Q: What does GGA-PBEsol give for a (11-20) slab of Zr<sub>2</sub>BTe in P6<sub>3</sub>/mmc, no. 194 (t<sub>film</sub> = 7.2 Å)?
A: The E<sub>vac</sub> − E<sub>F</sub> is 3.75 eV.

Q: What does HSE give for a (001) slab of Au<sub>2</sub>Nb in I4/mmm, no. 139 (t<sub>film</sub> = 12.1 Å) (remark: doubtful)?
A: The E<sub>vac</sub> − E<sub>F</sub> is 4.22 eV.

Q: What does TM give for a (11-20) slab of PdY<sub>2</sub>Se in R-3m, no. 166 (t<sub>film</sub> = 3.9 Å)?
A: The E<sub>vac</sub> − E<sub>F</sub> is 3.50 eV.

Task: estimate the BEEF-vdW result for a (100) slab of Sn<sub>2</sub>AgLa<sub>8</sub> in C2/m, no. 12 (t<sub>film</sub> = 9.4 Å).
Answer: E<sub>vac</sub> − E<sub>F</sub> 3.28 eV

Task: estimate the SG4 result for a (0001) slab of Zn<sub>3</sub>Mo in P6<sub>3</sub>/mmc, no. 194 (t<sub>film</sub> = 6.6 Å).
Answer: E<sub>vac</sub> − E<sub>F</sub> 4.35 eV

Task: estimate the GGA-PBEsol result for a (110) slab of Pt<sub>3</sub>Rb<sub>2</sub>S<sub>4</sub> in Fmmm, no. 69 (t<sub>film</sub> = 8.3 Å).
Answer: E<sub>vac</sub> − E<sub>F</sub> 4.32 eV

Q: What does r²SCAN give for a (001) slab of Zn<sub>5</sub>Cu<sub>6</sub>Ge in P2/m, no. 10 (t<sub>film</sub> = 12.7 Å)?
A: The E<sub>vac</sub> − E<sub>F</sub> is 4.74 eV.

Q: What does HSE give for a (110) slab of InCuAgMg in F-43m, no. 216 (t<sub>film</sub> = 4.6 Å)?
A: The E<sub>vac</sub> − E<sub>F</sub> is 4.02 eV.

Task: estimate the GGA-PBEsol result for the (010) surface of ScNbP in Pnma (7.1 Å film).
Answer: E<sub>vac</sub> − E<sub>F</sub> 3.65 eV

Task: estimate the r²SCAN result for a (110) slab of ZnPd<sub>4</sub>Sc<sub>5</sub> in P4/mmm, no. 123 (t<sub>film</sub> = 6.9 Å).
Answer: E<sub>vac</sub> − E<sub>F</sub> 3.69 eV

Task: estimate the r²SCAN result for a (10-10) slab of Cu<sub>3</sub>Co<sub>2</sub>Ti<sub>3</sub> in P-62m, no. 189 (t<sub>film</sub> = 5.6 Å).
Answer: E<sub>vac</sub> − E<sub>F</sub> 3.99 eV

Q: What does LDA give for a (001) slab of SnAu<sub>8</sub> in I4/mmm, no. 139 (t<sub>film</sub> = 8.2 Å)?
A: The E<sub>vac</sub> − E<sub>F</sub> is 5.01 eV.